When the reaction SiH2Cl2(g) → SiHCl2* + H* (dissociative adsorption) at the two atoms of one dimer (bare Si and bare Si) on Si(001)-(2×1):Cl surface, apart from the reacting sites (2.36 nm² slab cell) is calculated with transition-state theory on HSE06-D3(BJ)//r2SCAN+rVV10 with a ωB97M-V cluster correction (remark: r2SCAN+rVV10 missed its lab check on barriers), the log10 of the rate in s⁻¹ per unoccupied site for gas-phase reactant at 1 Torr crossing the barrier at 400 °C is 2.3, the log10 of the rate in s⁻¹ per unoccupied site for gas-phase reactant at 1 Torr crossing the barrier at 600 °C is 2.1, the log10 of the rate in s⁻¹ per unoccupied site for gas-phase reactant at 1 Torr crossing the barrier at 800 °C is 2.0, the log10 of the rate in s⁻¹ per unoccupied site for gas-phase reactant at 1 Torr crossing the barrier at 1000 °C is 1.9, the log10[k(400 °C)/s⁻¹], starting from the adsorbed state is 8.2 and the log10[k(600 °C)/s⁻¹], starting from the adsorbed state is 9.1.